DFT results

crystal  space group  case  method  remark  result
m-ZrO2  -  Ca substituting for Zr neighboring the O vacancy, q = +1, S = 1/2, 3-fold coordinated O site with a mean Zr–O distance of 2.09 Å, approximate C1 symmetry  r2SCAN on HSE06 geometries  this charge is never the stable one  net spin on all the Ca atoms 0.00 electrons; net spin on all the O atoms 1.04 electrons; net spin on all the Zr atoms -0.04 electrons
monoclinic Ga2O3  -  Ca substituting for Ga neighboring the Ga self-interstitial, q = +1, S = 1/2, 6-fold coordinated Ga site with a mean O–Ga distance of 2.00 Å, approximate C1 symmetry  PBEsol on HSE06 geometries  this charge is never the stable one  net spin on all the Ca atoms 0.00 electrons; net spin on all the Ga atoms 0.46 electrons; net spin on all the O atoms 0.54 electrons
cubic Y2O3  Ia-3  Ca on Y's site next to Zr on Y's site, charge -1, spin 1/2, on the Y site with 6 O at a mean 2.28 Å and the Y site with 6 O at a mean 2.28 Å, about C1 symmetry  HSE06 hybrid DFT  -  net spin on all the Ca atoms 0.00 electrons; net spin on all the O atoms 0.40 electrons; net spin on all the Y atoms 0.37 electrons; net spin on all the Zr atoms 0.23 electrons
wurtzite GaN  -  Ca substituting for Ga neighboring P substituting for N, charge state 0, total spin 1/2, approximate point group C3v  DD-PBE0 on HSE06 geometries  -  net spin on all the Ca atoms 0.08 electrons; net spin on all the Ga atoms 0.03 electrons; net spin on all the N atoms 0.28 electrons; net spin on all the P atoms 0.61 electrons